Formula; Space group; Case; Method; Remark; Result
NbSn2S6; -; Sb substituting for Sn in a sheet, 1 in 8; PBEsol; -; work function 6.06 eV
Ru2RhNi2Al5; P4mm; -; PBEsol; -; density of states within about 0.4 eV of the Fermi level 0.464 states/eV per atom
SnInS2Br; P2_1/m, #11; -; rev-vdW-DF2; doubtful; hole mass (harmonic mean over directions) 0.529 m_e
In3P2Sb; Cmc2_1, #36; -; HSE06; -; volume 28.5 Å³/atom
Y6MoSb2; P-62m, #189; (10-10)-oriented surface, 14.0 Å film; PBEsol; -; density of states within about 0.2 eV of the Fermi level 0.903 states/eV per atom
Sr2TiMoO6; P4/mmm, #123; -; HSE12s; doubtful: a missing or small moment may come from starting with too little spin, or none; density of states within about 0.4 eV of the Fermi level 0.207 states/eV per atom
YPtAg; -; slab model of the (010) surface, about 14 Å thick (on the ordered crystal's own axes); r2SCAN; -; calculated band gap 0.00 eV
MgCd4ZnTe6; P3m1, #156; Sb_Te (site 5 of 6), 16.7% Sb; HSE03; -; "calculated widest gap near the Fermi level 0.460 eV; calculated gap between filled and empty levels 0.000 eV"
CrVO4-type indium phosphate; -; Hg_In, 1 in 8; SCAN+rVV10; -; "net spin moment of the cell 1 μB; largest spin moment on one atom 0.202 μB"
Al5GaSe6; Cm; -; PET-OMat-S+D3(BJ) (machine-learned potential); -; formation energy -0.64 eV/atom
CdSnGe2O6; C2/c, #15; (001)-oriented surface, 5.3 Å film; HISS; -; calculated band gap 3.94 eV
ScTiNi; Pnma, #62; (001)-oriented surface, 7.3 Å film; r2SCAN; -; density of states within about 0.2 eV of the Fermi level 1.066 states/eV per atom